{"formula": "amorphous Ga-Zn oxide (Ga:Zn = 2:1)", "case": "Ga atom (bonded to 4 O; 3.46 Å from the defect) at an O vacancy holding one H (charge +1; as H on metal; the missing O was bonded to 3 Ga; nearest metals Ga at 1.8 Å, Ga at 1.9 Å, Ga at 2.9 Å, Ga at 3.5 Å and Zn at 3.5 Å)", "xc": "HSE06 on r2SCAN geometries", "remark": "such values missed their lab check; a learned potential made the glass; the sign means little, as η is near 1", "C_Q(⁷¹Ga) [MHz]": -8.2}
{"formula": "amorphous Ga2O3", "case": "Ga atom (bonded to 5 O; 3.73 Å from the defect) at an O vacancy holding one H (charge +1; as H on metal; the missing O was bonded to 3 Ga; nearest metals Ga at 1.7 Å, Ga at 1.9 Å, Ga at 2.3 Å, Ga at 3.0 Å and Ga at 3.7 Å)", "xc": "HSE06 on r2SCAN geometries", "remark": "such values missed their lab check; a learned potential made the glass", "C_Q(⁷¹Ga) [MHz]": 18.5}